DFT results

Within HSE06, a neutral vacancy on the arsenic sublattice (site 4 of 7) in AlAs<sub>7</sub>Ga<sub>5</sub>In [No. 160] (42 atoms/cell) is found to have a calculated HOMO-LUMO gap of 0.000 eV.

Thallium incorporated on the silicon sublattice in a sheet of ScSe<sub>3</sub>Si (on 1 of 8 sublattice sites) was studied in PBEsol, where its calculated HOMO-LUMO gap equals 0.262 eV.